compound  space group  case  method  remark  result
rhodium aluminide (RhAl)  Pm-3m  shear plane (110), shear direction [1-11], remaining stresses zero  GGA-PBEsol  -  true shear stress (at 21% shear strain) 12.1 GPa; true shear stress (at 24.5% shear strain) 13.1 GPa; true shear stress (at 28% shear strain) 13.6 GPa; true shear stress (at 31.5% shear strain) 13.4 GPa
beta-Si3N4  P63/m  interstitial Rh, charge 0, spin 1/2, about C1 symmetry  DD-PBE0 on HSE06 geometries  -  net spin on all the N atoms 0.13 electrons; net spin on all the Rh atoms 0.88 electrons; net spin on all the Si atoms -0.01 electrons
interstitial O near the interface of Al2O3 on GaN(0001)  -  0.1 Å into the amorphous Al2O3 from interface 2, the N face, (000-1), of GaN against Al2O3, bonded to 3 Al at charge 0, bonded to 3 Al at charge -2  HSE  one site in one model; the defect moves or rebonds away from this site; its depth differs with its charge  net spin moment (charge state -1) 1 μB; length of the O atom's shortest bond, to Al (charge state -1) 1.816 Å; intrinsic atomic orbital (IAO) charge of the O atom (charge state -1) -0.87 e; largest Hirshfeld spin of one atom, on O (charge state -1) 0.71 μB
tetragonal (P42/nmc) Hf0.25Zr0.75O2 with Gd on 12.5% of the cation sites and compensating vacancies on 3.12% of the O sites  -  stress-free, one quasi-random Zr21Hf7Gd4O62 cell  GGA-PBEsol  the same calculation in r2SCAN+rVV10 missed its lab check; the polar phase is strongly distorted; a more distorted form of the stress-free polar phase is lower  energy relative to the polar Pca21 phase -50.2 meV per formula unit
monoclinic hafnium oxide  P21/c  F_i–Ca_Hf pair, net spin moment: 1 μB for charge -2, 0 μB for charge -3, metastable defect configuration for charge -2  HSE06 + one-dimensional multiphonon theory  one charge is never the lowest (negative U); the host also self-traps holes; from an extrapolated curve; near or past the s-wave limit, so it only shows fast capture; such values missed their lab check badly, and real capture can be far faster  direct multiphonon capture cross-section at 300 K (hole capture at charge -3) 2.3e-13 cm²; direct multiphonon capture cross-section at 150 K (hole capture at charge -3) 4e-13 cm²; direct multiphonon capture cross-section at 450 K (hole capture at charge -3) 1.7e-13 cm²; direct multiphonon capture coefficient at 300 K (hole capture at charge -3) 1.5e-06 cm³/s; activation energy of the capture cross-section near 300 K (hole capture at charge -3) -0.02 eV
wurtzite ZnO  P63mc  C on O's site, net spin 0 μB at charge +4 and 1 μB at charge +3  HISS  the same atoms are lower as another defect; one charge is never the lowest (negative U); an unsure charge correction; from an extrapolated curve; such barriers missed their lab check, and real ones can be far lower  classical capture barrier from the configuration-coordinate curves (electron capture at charge +4) 0.04 eV; Marcus capture barrier (electron capture at charge +4) 0.01 eV; Marcus capture barrier (hole capture at charge +3) 0.09 eV
cubic calcium fluoride  -  Y_Ca, net spin moment: 1 μB for charge 0, 0 μB for charge -1, metastable defect configuration for charge 0  r²SCAN  one charge is never the lowest (negative U); this method missed its lab check  transition level above valence band (0/-1) 7.33 eV; transition level below conduction band (0/-1) 0.70 eV
F out-diffusion at the Ni/Si-terminated NiSi(111) surface  -  cell axes ordered b < a < c, 5.2 atoms/nm² of F (4 per cell), weakest-bound adatom, from the most stable site no deeper than 2.15 Å out to the most stable surface site, remaining adatoms on the surface  r2SCAN+rVV10 on rescaled rev-vdW-DF2 geometries  not checked against measurements; metastable, as a structure with another adatom moved lies lower; a whole plane shifted sideways, so it may depend on the slab's size; the saddle leads to a state with another adatom moved  overall barrier (without zero-point energy) 0.36 eV
a single V adatom on Ni(111)  -  -  transition-state theory on r2SCAN+rVV10 with RPBE's prefactor  this method missed its lab check on barriers; functionals disagree on its spin; only a scale, as the barrier is under 3 kT  rate per path of hopping in the easiest direction (25 °C) 1.4e+11 s⁻¹; rate per path of hopping in the easiest direction (100 °C) 2.6e+11 s⁻¹; rate per path of hopping in the easiest direction (250 °C) 5e+11 s⁻¹; rate per path of hopping in the easiest direction (400 °C) 7.2e+11 s⁻¹
monoclinic gallium oxide  -  Cd_Ga, octahedral Ga site, -1 charge state, free-carrier scattering neglected, defect concentration 1×10²⁰ cm⁻³, directionally averaged  r2SCAN + T-matrix and Boltzmann transport  this method missed its lab check on dopants that give free carriers; the defect's scattering is probably a little low  lattice thermal conductivity at 200 K 23.3 W/(m K); lattice thermal conductivity at 400 K 11.5 W/(m K); lattice thermal conductivity at 600 K 7.76 W/(m K)
HCOOH* dissociation into HCO* and OH* on Mo(110) with 10.7 preadsorbed CO per nm²  -  supercell area of 1.12 nm²  r2SCAN+rVV10//rev-vdW-DF2  not checked against measurements  reaction energy (each species adsorbed separately) -1.30 eV
InN (0001) face covered with adsorbed hydrogen  -  reaction AlCl3(g) + H* → AlCl2* + HCl(g) (exchange with a surface group; the molecule's Cl atom bonds to the surface group's H atom, and the rest of the molecule stays on the surface) at a surface In atom, H on 3 of every 4 surface atoms, 1.30 nm² slab cell  RPBE//r2SCAN+rVV10  not checked against measurements  activation barrier (from the adsorbed state) 1.64 eV; transition-state energy (relative to the separated reactants) 0.91 eV; reverse barrier (from the adsorbed products) 0.58 eV
Ni2Al3  P-3m1  randomly distributed substitutional F on Ni sites, Ni-site fraction 15%, overall site fraction 6.0/100, no phonons, direction-averaged  LDA + Kubo-Greenwood on PBEsol geometries  many defects may have changed form on relaxing  residual resistivity 113 μΩ cm; residual resistivity per defect concentration 19 μΩ cm per % of sites
the aqueous cleavage of the Hf-O bond of Hf(OH)3-OHf(OH)3 (a cluster model of HfO2) by F⁻  -  3 further explicit waters, etchant at 1 mol/L, a path on which the metal first binds the new group  B3LYP-D4/C-PCM  this method missed its lab check; the metal has fewer neighbors than in many solids, so may react far more easily than its film; the metal may hold too few waters; ωB97M-V's barriers on metals are below measured ones; forms with a further bridge, which can be much lower, were left out  Gibbs energy rise at 25 °C (between the two points that set ωB97M-V's barrier) 49.8 kJ/mol
diffusion of Bi along the coincidence interface between Rh(111) and Ti-terminated TiN(111)  -  16:13 coincidence cell, rotation angle 13.9°, TiN strained by -0.4% and -0.4%  RPBE  the same calculation in r2SCAN missed its lab check; an idealized interface  segregation energy from its most stable site in bulk Rh (negative if bound) -0.45 eV
[RhCl3(H2O)3] dissolved in water  -  octahedral coordination, spin singlet  B3LYP-D4/C-PCM with no outer waters  -  O-H bond length of the most positive H 0.975 Å; zero-point energy 212.0 kJ/mol; coordination number of Rh 6
low-cristobalite SiO2(101) (single-silanol coverage: 4.9 nm⁻²)  -  band of the symmetric N-H stretch of NH2 bonded to Hf (one mode per cell) at the reacting site after the step O-HfBr3* + NH3 → O-HfBr2(NH2)* + HBr (earlier: HfBr4 binds at O-H and loses Br as HBr), 1.6 nm² surface cell  GGA-PBEsol  such values missed their lab check in r2SCAN+rVV10; another conformer than in r2SCAN+rVV10; the product may have lower forms  harmonic wavenumber 3389 cm-1
amorphous In-Zn mixed oxide with a molar In-to-Zn ratio of 1:5  -  H atom (neighbours Zn at 1.63 Å (which has 3 O), Zn at 1.67 Å (3 O); nearest O at 2.57 and 2.85 Å) at interstitial H (charge -1; as H on metal; nearest metals Zn at 1.6 Å, Zn at 1.7 Å, Zn at 2.9 Å, Zn at 3.2 Å and Zn at 3.2 Å)  HSE06 on r2SCAN geometries  such values missed their lab check, which had only other elements; a learned potential made the glass; usually not the lowest form at this charge; includes a lasting rearrangement of the glass; the sign means little, as η is near 1  quadrupole coupling C_Q of ²H 0.051 MHz; field-gradient asymmetry η 0.95
gaseous VCpF  -  name: (cyclopentadienyl)fluorovanadium  ωB97M-V//ωB97X-D3(BJ)  not checked against measurements; a ground state's spin is unsure; the ion is at best metastable; a dipole-bound anion wouldn't show in this basis  adiabatic electron affinity -0.12 eV
HfO2:La (Pca2₁, 6.25% cation-site substitution, 1.56% of O sites vacant for charge balance)  -  film constrained in plane to the (001) net of the polar phase, biaxially strained by 0%, own lowest-energy orientation, alloy modeled by one Hf30La2O63 SQS  r2SCAN+rVV10  -  mean Bader charge of La 2.14 e; mean Bader charge of Hf 2.73 e; mean Bader charge of O -1.36 e
single germanium adatom supported on monolayer PtS2 in the 1T phase  -  -  transition-state theory on PBEsol with r2SCAN+rVV10's prefactor  the same calculation in r2SCAN+rVV10 missed its lab check on barriers; only a scale, as the barrier is under 3 kT  rate per path of hopping in the easiest direction (400 °C) 1.2e+11 s⁻¹
uncovered (0001) face of cobalt  -  O atom (bonded to H and S) of intact adsorbed MeSO3H, coverage 1.19 × 10¹⁴ cm⁻²  r2SCAN ΔSCF on r2SCAN+rVV10 geometries  its lab check passed, but had no case like this; at best metastable, as a reacted form is lower  core-level O 1s binding energy (from the Fermi level, calibrated to one measured line) 533.10 eV
Ge-doped AlAs (F-43m, 3.4×10²⁰ cm⁻³, 1.56% of As sites substituted)  -  neutral impurities periodically arranged on sites of -43m symmetry, cell dimensions from r2SCAN for the undoped crystal  r²SCAN  not checked against measurements  mean nearest-neighbor distance of Ge 2.442 Å; displacement of Ge from the lattice site 0.00 Å; mean nearest-neighbor distance of the replaced atom in the undoped host 2.459 Å
4H-SiC  P63mc  Mg on Si's site next to a vacancy of C, 4H polytype, charge -1, Cs symmetry, local vibrational mode: the 3rd highest of 3, mostly of atoms other than the defect's Mg, in a phonon gap  RPBE at r2SCAN's lattice  its lab check passed, but had no case like this  harmonic wavenumber 675 cm-1
GaN(0001), with three F for every four top Ga atoms  -  reaction Ga* + F* + SiH4(g) → GaH* + SiH3F(g) at a top Ga atom (originally bonded to 3 N and 3 F), 1.40 nm² cell  RPBE//r2SCAN+rVV10  not checked against measurements; the polar slab has an unscreened field  reaction energy of the ligand's uptake -0.36 eV
h-BN  P63/mmc  Be on B's site next to Be on B's site, at the measured lattice, charge 0, spin 1, about C1 symmetry, nucleus: N with 1 B at 1.42 Å and 2 Be at 1.59 to 1.60 Å, with the most spin  r2SCAN on HSE06 geometries  in a test radical the isotropic part was over 25% off the all-electron value  isotropic ¹⁴N hyperfine coupling a 19.8 MHz; axial ¹⁴N hyperfine coupling b (A∥ = a + 2b) 16.9 MHz
gaseous SbH(NEtMe)2  -  name: bis(ethylmethylamido)hydridoantimony  binary-encounter-Bethe (BEB) theory on Hartree-Fock orbitals with an ωB97M-V threshold  not checked against measurements  total electron-impact ionization cross section at 50 eV 24.0 Å²; total electron-impact ionization cross section at 70 eV 25.3 Å²; total electron-impact ionization cross section at 100 eV 24.5 Å²; total electron-impact ionization cross section at 200 eV 19.3 Å²; total electron-impact ionization cross section at 500 eV 11.2 Å²; total electron-impact ionization cross section at 1000 eV 6.76 Å²
w-aluminum nitride  -  V_Al–Zr_Al pair, charge +1, spin 3/2, about Cs symmetry, nucleus: Al with 4 N at 1.87 to 1.88 Å, 1.87 Å from the atom with the most spin, mean of 2 alike  r2SCAN on HSE06 geometries  the ground state is unsure  net spin on the atom (in its Voronoi cell) -0.002 electrons
a-Si:H with C_H = 10 at.% (simulation cell: H12Si108)  -  reaction Si-H + HCl → Si-Cl + H2 of one molecule with one Si-H bond, typical single bond, r = 1.49 Å, attacked Si (2 H, 2 Si), leaving H (1 Si)  PBE0-D3(BJ) on r2SCAN+rVV10 geometries  a learned potential made the glass  theoretical gap of the cell at Γ (before the molecule comes) 2.33 eV; theoretical gap of the cell at Γ (with the molecule beside it, before it reacts) 2.32 eV; theoretical gap of the cell at Γ (at the transition state) 2.31 eV; theoretical gap of the cell at Γ (in the product) 2.31 eV
gas-phase reaction SiH3N(CH3)2 + CH3CH2OH → SiH2(N(CH3)2)(OCH2CH3) + H2  -  -  transition-state theory with Eckart tunneling on ωB97M-V//ωB97X-D3(BJ)  this method missed its lab check on rates  log10 of the rate constant in cm³ molecule⁻¹ s⁻¹ (100 °C, high-pressure limit) -30.3; log10 of the rate constant in cm³ molecule⁻¹ s⁻¹ (200 °C, high-pressure limit) -27.2; log10 of the rate constant in cm³ molecule⁻¹ s⁻¹ (300 °C, high-pressure limit) -25.2; log10 of the rate constant in cm³ molecule⁻¹ s⁻¹ (400 °C, high-pressure limit) -23.7
amorphous In-Zn mixed oxide with a molar In-to-Zn ratio of 5:1  -  O atom (bonded to 4 In; 3.78 Å from the defect) at interstitial H (charge -1; as a hydroxyl; nearest metals In at 2.4 Å, In at 2.7 Å, In at 2.8 Å, In at 2.8 Å and Zn at 3.2 Å)  HSE06 on r2SCAN geometries  such values missed their lab check; a learned potential made the glass; it may ionize in a larger cell; metals trap two of the electrons, and in HSE06 such forms are almost never as stable as charge +1; includes a lasting rearrangement of the glass  quadrupole coupling C_Q of ¹⁷O 2.36 MHz
the gas-phase ligand exchange SnH3(CH3) + SiH4 → SnH4 + SiH3CH3  -  -  CCSD(T)//ωB97X-D3(BJ)  not checked against measurements; its basis overbinds saddles with such heavy atoms, so the barrier is probably too low  activation enthalpy at 298 K (from separated reactants, singlet path) 273.9 kJ/mol